| Formula | Case | Theory | Remark | Result |
|---|---|---|---|---|
| α-cristobalite SiO2(101) slab with single (Q3) silanols at a coverage of 4.9 nm⁻² | N atom (in C4H13N2Si; bonded to 2 C and Si; accepting an H bond from O) of the adsorbed product of the step O-H* + SiH(NMe2)3 → O-SiH(NMe2)2* + HNMe2, coverage 0.61 per nm² | r2SCAN+rVV10 | the product may have lower forms | r(N-C) 1.47 Å; r(N-Si) 1.76 Å; d(H···A) of the H-bond accepted from O 1.60 Å; height h above the top non-H atom of the adsorbate-free slab 1.7 Å |
| clean NiSi(010) slab (Miller indices referred to the Pnma cell with b shortest) | N atom (bonded to 2 C and Si) of intact adsorbed SiH2(NMe2)2, coverage 0.89 per nm² | r2SCAN+rVV10 | the thin slab distorts; the surface is metastable, as it has a lower form | r(N-C) 1.45 Å; r(N-Si) 1.70 Å; height h above the top non-H atom of the adsorbate-free slab 3.5 Å |
| bare (110) face of NiAl | N atom (bonded to 2 C and Hf; one of 2 alike) of intact adsorbed Hf(NMe2)4, coverage 1.08 per nm² | r2SCAN+rVV10 | - | r(N-C) 1.45 Å; r(N-Hf) 2.03 Å; height h above the top non-H atom of the adsorbate-free slab 3.8 Å |
| bare TiN(100) | N atom (bonded to 2 C, and to Ti of the surface) of intact adsorbed pyridine, coverage 0.86 per nm² | r2SCAN+rVV10 | - | r(N-C) 1.41 Å; N(adsorbate)-Ti(surface) bond distance 2.07 Å; height h above the top non-H atom of the adsorbate-free slab 2.0 Å |
| β-Si3N4 (0001) with surface densities of 6.0 nm⁻² for NH2 and 6.0 nm⁻² for NH | N atom (in C10H24MoN3; bonded to C and Mo; one of 2 alike) of the adsorbed product of the step N-H* + Mo(NtBu)2(NMe2)2 → N-Mo(NtBu)2(NMe2)* + HNMe2, coverage 0.67 per nm² | r2SCAN+rVV10 | the product may have lower forms | r(N-C) 1.44 Å; r(N-Mo) 1.75 Å; height h above the top non-H atom of the adsorbate-free slab 2.9 Å |
| adsorbate-free Ru(0001) | N atom (bonded to 3 C, and to Ru of the surface) of intact adsorbed NMe3, coverage 0.99 per nm² | r2SCAN+rVV10 | - | r(N-C) 1.48 Å; N(adsorbate)-Ru(surface) bond distance 2.29 Å; height h above the top non-H atom of the adsorbate-free slab 2.4 Å |
| adsorbate-free Cu(111) | N atom (bonded to C) of intact adsorbed CN, coverage 1.14 per nm² | r2SCAN+rVV10 | - | r(N-C) 1.18 Å; height h above the top non-H atom of the adsorbate-free slab 2.6 Å |
| p(2×2)-O/Ir(111) (0.25 ML, fcc hollow) | N atom (bonded to 3 C, and to Ir of the surface) of intact adsorbed NMe3, coverage 0.98 per nm² | r2SCAN+rVV10 | - | r(N-C) 1.49 Å; N(adsorbate)-Ir(surface) bond distance 2.29 Å; height h above the top non-H atom of the adsorbate-free slab 1.2 Å |
| adsorbate-free Si(100) with buckled Si-Si dimers in a p(2×2) arrangement | N atom (bonded to 2 C and Zr, and to Si of the surface; one of 2 alike) of intact adsorbed ZrCp(NMe2)3, coverage 0.85 per nm² | r2SCAN+rVV10 | partly dissociated, with a bond stretched by over 18% | r(N-C) 1.48 Å; r(N-Zr) 2.47 Å; N(adsorbate)-Si(surface) bond distance 1.87 Å; height h above the top non-H atom of the adsorbate-free slab 1.4 Å |
| bare (10-10) face of AlN | N atom (in C2H6N; bonded to 2 C, and to Al of the surface) of the adsorbed product of the step SiMe3(NMe2) → SiMe3* + NMe2*, coverage 1.08 per nm² | r2SCAN+rVV10 | the product may have lower forms | r(N-C) 1.45 Å; N(adsorbate)-Al(surface) bond distance 1.83 Å; height h above the top non-H atom of the adsorbate-free slab 1.9 Å |
| hydroxylated wurtzite ZnO(0001) (5.6 bridging OH/nm²) | N atom (in C6H18HfN3; bonded to 2 C and Hf, and to Zn of the surface; one of 2 alike) of the adsorbed product of the step O-H* + Hf(NMe2)4 → O-Hf(NMe2)3* + HNMe2, coverage 0.92 per nm² | r2SCAN+rVV10 | the slab has an unscreened polarization field; the product may have lower forms | r(N-C) 1.47 Å; r(N-Hf) 2.31 Å; N(adsorbate)-Zn(surface) bond distance 2.20 Å; height h above the top non-H atom of the adsorbate-free slab 1.2 Å |
| Al2O3(0001) (α phase, clean surface) | N atom (in C9H24HfN3; bonded to 2 C and Hf, and to Al of the surface; one of 2 alike) of the adsorbed product of the step Hf(NEtMe)4 → Hf(NEtMe)3* + NEtMe*, coverage 0.73 per nm² | r2SCAN+rVV10 | the product may have lower forms | r(N-C) 1.49 Å; r(N-Hf) 2.29 Å; N(adsorbate)-Al(surface) bond distance 1.93 Å; height h above the top non-H atom of the adsorbate-free slab 2.2 Å |
| hydroxylated monoclinic ZrO2(-111), with 4.5 bridging OH per nm² | N atom (in C4H12NSi; bonded to 2 C and Si, and to Zr of the surface) of the adsorbed product of the step O-H* + SiH2(NEt2)2 → O-SiH2(NEt2)* + HNEt2, coverage 0.75 per nm² | r2SCAN+rVV10 | the product may have lower forms | r(N-C) 1.48 Å; r(N-Si) 1.76 Å; N(adsorbate)-Zr(surface) bond distance 2.75 Å; height h above the top non-H atom of the adsorbate-free slab 1.4 Å |
| hydroxylated anatase TiO2(001), with 4.7 terminal OH per nm² | N atom (in C8H25HfN4; bonded to 2 C and Hf; one of 2 alike) of reacted Hf(NMe2)4 (turned into C8H25HfN4 (with H from the slab, on O and Ti)), coverage 0.78 per nm² | r2SCAN+rVV10 | the real surface's full reconstruction is left out; other products may be lower | r(N-C) 1.45 Å; r(N-Hf) 2.06 Å; height h above the top non-H atom of the adsorbate-free slab 2.1 Å |
| clean C54-TiSi2(001) | N atom (bonded to 2 C and Si, and to Ti of the surface) of intact adsorbed SiMe2(NMe2)2, coverage 0.64 per nm² | r2SCAN+rVV10 | the thin slab distorts; the surface is metastable, as it has a lower form | r(N-C) 1.49 Å; r(N-Si) 1.82 Å; N(adsorbate)-Ti(surface) bond distance 2.47 Å; height h above the top non-H atom of the adsorbate-free slab 2.6 Å |
| pristine CoSi2(111) terminated by a complete Si–Co–Si triple layer | N atom (in C3H10AlN; bonded to 3 C and Al) of reacted AlH3(NMe3) (split into C3H11AlN (on Co and Si) and H (on Co)), coverage 0.91 per nm² | r2SCAN+rVV10 | other products may be lower | r(N-C) 1.48 Å; r(N-Al) 2.04 Å; height h above the top non-H atom of the adsorbate-free slab 3.3 Å |
| amorphous InGaZnO4 with 6.9 OH per nm² | N atom (bonded to 2 C and Hf) of intact adsorbed Hf(NMe2)4, coverage 0.86 per nm² | r2SCAN+rVV10 | one small patch, and a learned potential made the glass; the surface is metastable, as it has a lower form | r(N-C) 1.45 Å; r(N-Hf) 2.06 Å; height h above the top non-H atom of the adsorbate-free slab 3.1 Å |
| adsorbate-free Mo(110) | N atom (bonded to 2 C and Si, and to Mo of the surface; one of 2 alike) of intact adsorbed SiMe2(NMe2)2, coverage 0.89 per nm² | r2SCAN+rVV10 | at best metastable, as a reacted form is lower | r(N-C) 1.49 Å; r(N-Si) 1.80 Å; N(adsorbate)-Mo(surface) bond distance 2.42 Å; height h above the top non-H atom of the adsorbate-free slab 2.6 Å |
| gaseous (diethylamino)silane (SiH3(NEt2)) | N atom (bonded to 2 C and Si), isolated molecule | r2SCAN+rVV10 | - | r(N-C) 1.46 Å; r(N-Si) 1.72 Å |
| adsorbate-free Co(0001) | N atom (bonded to 2 C and Si, and to Co of the surface) of intact adsorbed SiMe3(NMe2), coverage 1.19 per nm² | r2SCAN+rVV10 | - | r(N-C) 1.48 Å; r(N-Si) 1.81 Å; N(adsorbate)-Co(surface) bond distance 2.24 Å; height h above the top non-H atom of the adsorbate-free slab 2.6 Å |
| bare Ge(100), with buckled dimers (p(2×2)) | N atom (bonded to 2 C and Si, and to Ge of the surface) of intact adsorbed SiMe3(NMe2), coverage 0.78 per nm² | r2SCAN+rVV10 | - | r(N-C) 1.48 Å; r(N-Si) 1.83 Å; N(adsorbate)-Ge(surface) bond distance 2.19 Å; height h above the top non-H atom of the adsorbate-free slab 1.4 Å |
| 4H-SiC(0001), with one H on each top Si atom | N atom (in C6H18HfN3; bonded to 2 C and Hf; one of 3 alike) of the adsorbed product of the step Si-H* + Hf(NMe2)4 → Si-Hf(NMe2)3* + HNMe2, coverage 1.02 per nm² | r2SCAN+rVV10 | the product may have lower forms | r(N-C) 1.45 Å; r(N-Hf) 2.02 Å; height h above the top non-H atom of the adsorbate-free slab 3.8 Å |
| gaseous (diisopropylamino)silane (SiH3(NiPr2)) | N atom (bonded to 2 C and Si), isolated molecule | r2SCAN+rVV10 | - | r(N-C) 1.47 Å; r(N-Si) 1.72 Å |
| monoclinic HfO2(-111) fluorinated to 18.3 F atoms/nm² | N atom (bonded to 2 C and Si, and to Hf of the surface; one of 2 alike) of intact adsorbed SiMe2(NMe2)2, coverage 0.76 per nm² | r2SCAN+rVV10 | the surface is metastable, as it has a lower form; a bond of the surface opens | r(N-C) 1.49 Å; r(N-Si) 1.78 Å; N(adsorbate)-Hf(surface) bond distance 2.46 Å; height h above the top non-H atom of the adsorbate-free slab 1.8 Å |
| hydroxylated bixbyite In2O3(111) surface with 3.4 bridging OH groups per nm² | N atom (in C9H24HfN3; bonded to 2 C and Hf, and to In of the surface) of the adsorbed product of the step O-H* + Hf(NEtMe)4 → O-Hf(NEtMe)3* + HNEtMe, coverage 0.56 per nm² | r2SCAN+rVV10 | the product may have lower forms | r(N-C) 1.47 Å; r(N-Hf) 2.20 Å; N(adsorbate)-In(surface) bond distance 2.30 Å; height h above the top non-H atom of the adsorbate-free slab 1.2 Å |
| uncovered (100) face of Si0.5Ge0.5, reconstructed into asymmetric dimers with primitive (2×2) periodicity | N atom (in C4H12NSi; bonded to 2 C and Si, and to Si of the surface) of reacted SiMe2(NMe2)2 (split into C4H12NSi (on Ge and Si) and C2H6N (on Si)), coverage 0.82 per nm² | r2SCAN+rVV10 | one random arrangement of the alloy; other products may be lower | r(N-C) 1.49 Å; r(N-Si) 1.94 Å; N(adsorbate)-Si(surface) bond distance 1.96 Å; height h above the top non-H atom of the adsorbate-free slab 1.1 Å |